Simulation summary

Within r2SCAN+rVV10, Cr-substituted wurtzite GaN (25% cation-site substitution) (stress-free, one quasi-random Ga36Cr12N48 cell) (remark: the same calculation in HSE06 missed its lab check; a structure has almost no gap, so the k-mesh may be too coarse) is found to have a calculated band gap (counting any defect levels) of 0.00 eV.

Within HSE06 on r2SCAN+rVV10 geometries, ZrO2 with the monoclinic P21/c structure and dual cation substitution by Sr (3.12%) and W (3.12%) (stress-free, one quasi-random Zr30SrWO64 cell) (remark: not checked against measurements) is found to have a calculated band gap (counting any defect levels) of 3.83 eV.

Within HSE06 on r2SCAN+rVV10 geometries, Ce-doped polar orthorhombic HfO2 (Pca2₁) with Ce on 12.5% of cation sites ((001) film at -2% biaxial strain, one quasi-random Hf28Ce4O64 cell, lowest unconstrained path found for polarization reversal in 32 formula units) is found to have a calculated band gap (at the transition state) of 4.02 eV.

Within DFT (PBEsol), antipolar orthorhombic (Pbca) ZrO2 with Mg on 6.25% of the cation sites and Ta on 12.5% of the cation sites (stress-free, one quasi-random Zr26Ta4Mg2O64 cell) (remark: not checked against measurements) is found to have a calculated band gap (counting any defect levels) of 3.25 eV.